Simulation summary

Experiment gives CaTiO3 (perovskite, Pnma) a band gap of 3.56 eV. According to DD-r²SCANH, CaTiO3 in Imma has a computed largest energy gap near the Fermi level of 4.152 eV and a computed HOMO-LUMO gap of 4.152 eV.
At the PET-OMat-S (machine-learned potential) level, the Ga2Pd3Mn(110) surface in P4/mmm (8.9 Å thick film) shows a specific surface energy of 0.87 J m⁻².
At the MS1 level, neutral Ar_i in AuRu2Y5 in Fmmm (32-atom supercell, elemental reference states) (remark: doubtful: it includes the strain energy of another functional's geometry) shows a formation enthalpy of 3.96 eV.
According to SG4, the SnCdGe2O6(001) surface in C2/c (10.5 Å thick film) has a VBM depth below vacuum of 5.48 eV.
According to DFT-HSE06, Cr3MoNbC2 in Cm has a formation enthalpy of 0.29 eV/atom.
According to PET-OMAD-S (machine-learned potential), Sn4SbP2 in R-3m has an atomic volume of 24.4 A^3/atom.
At the optB86b-vdW level, MnZrP in Pnma shows a density of states within about 0.4 eV of the Fermi energy of 0.560 states/eV per atom, a spin polarization ratio near the Fermi energy of -21.94 % and a largest local spin magnetic moment μ_spin of 1.870 μ_B.
According to rev-vdW-DF2, Ga_Hg in HgCd3S2Se2 in R3m (1-in-4 replacement) has a computed HOMO-LUMO gap of 0.000 eV.
At the DFT-r2SCAN level, neutral Vac_Au in GaAuY4O in P21/m (28 atoms per supercell) shows a mean radial displacement of the defect's first coordination shell (positive outward) of -0.178 angstrom and a largest host-atom relaxation distance of 0.553 angstrom.
According to PET-OMat-S (machine-learned potential), a neutral Ga vacancy (site 3 of 6) in Ga6NP5 in P3m1 (48-atom cell, from the pure elements) has a formation enthalpy of 3.95 eV.
According to DFT-PBEsol, the SrAs(11-20) surface in P-6m2 (12.0 Å thick film) has a workfunction of 2.72 eV.
At the v2-sregTM level, the PtZr2Si2(100) surface in P4/mbm (6.3 Å thick film) shows a VBM depth below vacuum of 3.87 eV.
At the r²SCAN+SOC level, As_Ge (site 1 of 2) in AuY8Ge5 in I-4 (1-in-10 replacement) (remark: doubtful: it includes the strain energy of another functional's geometry) shows an energy of substitution of -1.32 eV.
According to DFT-r2SCAN, neutral Pt_Co (site 1 of 2) in Ni3PtCo4 in Pmma (32-atom supercell, elemental reference states) has a formation enthalpy of 0.14 eV.
According to PET-OMat-S (machine-learned potential), AlAu2Ca2 in C2/c has a bulk modulus B0 of 54 GPa.
At the DFT-PBEsol level, a neutral H interstitial in Zn3SSe2 in P3m1 (36-atom cell, from the pure elements) shows a formation enthalpy of 2.21 eV.
According to DFT-PBEsol, a slab model of the (11-20) surface of Pd3Mg2Sb (≈9-Å-thick layer with the outermost Mg substituted by Li, indices in the ordered crystal's lattice basis) has a computed band gap of 0.00 eV.
At the SOGGA11 level, Fe2Mn2ScLuC4 in C2 shows a density of states within about 0.4 eV of the Fermi energy of 0.630 states/eV per atom and a ΔH_mix relative to LuScMn4C4 (F222) and LuScFe4C4 (F222) of -11.38 meV atom⁻¹.
At the DFT-r2SCAN level, PbIn2O4 in C2/m shows a density of states within about 0.4 eV of the Fermi energy of 0.144 states/eV per atom.
At the DFT-PBEsol level, neutral Vac_Cl in BiMnCsCl6 in P312 (27-atom supercell, elemental reference states) shows a formation enthalpy of 2.75 eV.
According to r²SCAN+rVV10, ZnSnS2 in P63mc has an atomic volume of 23.3 A^3/atom.
At the DFT-r2SCAN level, the HgZrS2(100) surface in C2/c (6.2 Å thick film) shows a specific surface energy of 0.40 J m⁻².
At the rVV10 level, a two-dimensional crystal of ScBr3 in R-3 (2-layer-thick film) shows a VBM depth below vacuum of 7.23 eV.
According to r²SCAN+rVV10, Ni_As in AsNbO4 in P-1 (1-in-6 replacement) has a total spin magnetic moment of the cell of 3 μ_B and a largest local spin magnetic moment μ_spin of 1.660 μ_B.
According to optPBE-vdW, the SnCu2P2(11-20) surface in P-3m1 (3.8 Å thick film) has a workfunction of 4.49 eV.
At the DFT-HSE06 level, the WNbHfC3(11-20) surface in P3m1 (9.5 Å thick film) shows a workfunction of 3.66 eV.
According to MACE-MPA-0 (machine-learned potential), Co substituting for Ni (next to 12 Ni) in CrNi3 in P4/mmm (1 in 27) has an energy of substitution of 0.12 eV.
According to DFT-HSE06, the (11-20) surface of NaGeP in P63mc (7.2 Å film) has a VBM depth below vacuum of 3.99 eV.
At the AM05 level, Hg8S6TeSe in Pm (remark: doubtful: it includes the strain energy of another functional's geometry) shows a formation enthalpy of -0.14 eV/atom.
At the DFT-r2SCAN level, neutral Vac_Pd (site 4 of 5) in InPd14Sb in P4/mmm (32-atom supercell, elemental reference states) shows a formation enthalpy of 1.53 eV.
According to PET-OMat-S (machine-learned potential), Pd2Ca4N in I4/mmm has a Hill-averaged shear modulus GH of 21.05 GPa, a modulus of elasticity (Hill average) of 55.18 GPa, an elastic modulus C11 of 93.12 GPa, an elastic modulus C12 of 20.92 GPa, an elastic modulus C13 of 31.71 GPa and an elastic modulus C33 of 82.06 GPa.
According to r²SCAN+SOC, Ti2Ge in I4/mmm has an atomic volume of 16.2 A^3/atom.